1. ErTl (space group No. 221): DFT (r2SCAN) net magnetic moment excluding 4f moments 0.00 μB per formula unit
2. K3S8Tm3U (space group R-3m): r2SCAN+rVV10 net magnetic moment excluding 4f moments 0.00 μB per formula unit